Co2NiAl3 [P4/mmm] | GGA-PBEsol | density of states within about 0.4 eV of the Fermi energy 0.539 states/eV per atom
WAlO4 [Cmmm] | GGA-PBEsol (remark: doubtful) | density of states within about 0.4 eV of the Fermi energy 0.181 states/eV per atom
In<sub>5</sub>Ga<sub>2</sub>As<sub>3</sub>Bi<sub>4</sub> [R3m] | r2SCAN+SOC | density of states within about 0.4 eV of the Fermi energy 0.107 states/eV per atom
ReNb<sub>2</sub>ZrS<sub>8</sub> [P3m1], +1.6% biaxial strain in the (0001) plane, other dimensions held | vdW-DF | density of states within about 0.4 eV of the Fermi energy 0.609 states/eV per atom
La<sub>4</sub>Mg<sub>3</sub>Ca<sub>3</sub> [P2/m] | HSE06 hybrid DFT (remark: doubtful: the cells may differ in a second way, such as a distortion that only some of them made, so their differences needn't come from the stated change) | density of states within about 0.4 eV of the Fermi energy 0.964 states/eV per atom
Ga<sub>2</sub>Se<sub>2</sub>Te [C2/m] | HSE06 hybrid DFT | density of states within about 0.4 eV of the Fermi energy 0.304 states/eV per atom
AgAu<sub>2</sub>CuCs<sub>4</sub> [Pmm2] | AM05 | density of states within about 0.4 eV of the Fermi energy 0.259 states/eV per atom | enthalpy of mixing ΔH<sub>mix</sub> from the Pmm2 end members Cs<sub>4</sub>Au<sub>3</sub>Ag and Cs<sub>4</sub>Cu<sub>3</sub>Ag -11.05 meV/atom
InNiFeNb [Imm2] | DFT-LDA | density of states within about 0.4 eV of the Fermi energy 0.901 states/eV per atom | spin polarisation in the vicinity of the Fermi level -8.35 % | maximum local spin moment 1.199 Bohr magnetons
Ga<sub>4</sub>Mg<sub>4</sub>PN<sub>3</sub> [I4mm] | HSE06 hybrid DFT | density of states within about 0.4 eV of the Fermi energy 0.080 states/eV per atom
InCdPd<sub>10</sub> [C2/m] | HSEsol (remark: doubtful) | density of states within about 0.4 eV of the Fermi energy 0.563 states/eV per atom
CdZn<sub>3</sub>Pt<sub>4</sub>Ba<sub>4</sub> [Imm2] | BEEF-vdW | density of states within about 0.4 eV of the Fermi energy 0.442 states/eV per atom | enthalpy of mixing ΔH<sub>mix</sub> from the P63/mmc end members BaPtZn and BaPtCd 4.054 meV/atom
Ge4TeSe7 [P3m1] | GGA-PBEsol (remark: doubtful) | density of states within about 0.4 eV of the Fermi energy 0.363 states/eV per atom